Calculated properties

TiZrP2Cl2, Bi substitutional on Ti (Bi(Ti)) in a sheet, 1 of 6 replaced
functional: PBEsol
remark: doubtful
conduction band minimum below the vacuum level: 5.42 eV

α′-Ga2S3(010) (#9), t_film = 6.4 Å
functional: HSE06@PBE
conduction band minimum below the vacuum level: 3.67 eV

ZrHf2SeS5, neutral antisite Hf on the Zr sublattice (Hf(Zr)) in a sheet, simulation box of 36 atoms
functional: PBEsol
conduction band minimum below the vacuum level: 5.22 eV

LuYLa2O6(11-20) (#156), t_film = 3.8 Å
functional: PBE
conduction band minimum below the vacuum level: 1.62 eV

WSSe, freestanding sheet
functional: PBEsol
remark: doubtful
conduction band minimum below the vacuum level: 3.97 eV

LaNaO2(110) (#141), t_film = 5.1 Å
functional: HSEsol
conduction band minimum below the vacuum level: 1.62 eV

In2GaP3 (P3m1), (11-20) surface, 10.1 Å film
functional: r2SCAN
conduction band minimum below the vacuum level: 4.07 eV

Al4GaAs5(100) (#82), t_film = 18.0 Å
functional: HSE06
conduction band minimum below the vacuum level: 4.15 eV